| Compound | Space group | Case | Method | Result |
|---|---|---|---|---|
| BaRhPF | P4/nmm | - | r²SCAN | magnetic moment on the rhodium atom 0.30 μB |
| Sr-Ca-La-In compound SrCa$_{2}$LaIn$_{4}$ | R$\bar{3}$m | - | r²SCAN | atomic volume 30 Å^3/atom |
| Sr(NH3)2Cl2 | C2/m | - | r²SCAN+rVV10 | m$_{e}$* (DOS) 0.47 m_e; N$_{c}$ at room temperature 8.2e+18 cm^-3; splitting between the lowest and second-lowest conduction bands 1.14 eV; m$_{h}$* 3.1 m_e; density of states effective mass of holes 4.7 m_e; VB effective density of states at room temperature 2.5e+20 cm^-3 |
| Sc-Cr-Ru compound Sc$_{5}$CrRu$_{6}$ | Immm | 99Ru Mössbauer effect | r²SCAN | site-averaged isomer shift δ$_{IS}$ (rel. to Ru metal) -0.10 mm/s |
| BaInBi3 | Pmn21 | - | r²SCAN+rVV10 | optical absorption per unit volume of a small spherical particle in water between 400 and 700 nm 15 μm²/μm³; optical absorption per unit volume of a small spherical particle in water between 700 and 1350 nm 5.6 μm²/μm³ |
| lanthanum zinc carbide (LaZnC) | C2/m | - | r²SCAN | n(C 2p) per atom summed over filled states 3.0; barycentre of the filled part of the C 2p band referenced to the Fermi energy -4.31 eV |
| Rh-Cu-Al compound RhCuAl$_{2}$ | Cmme | - | r²SCAN | width of the hyperbolic region 0.00 eV; mean imaginary part of the interband dielectric function from 800 to 2500 nm 15 |
| calcium gold fluoride (CaAuF$_{6}$) | P$\bar{1}$ | - | r²SCAN shifted to the HSE06 gap | refractive index (589 nm, nearly ⊥ bc plane) 1.72; refractive index at 589 nm for light polarized at 35° to b 1.74; refractive index (589 nm, 50° from c) 3.01 |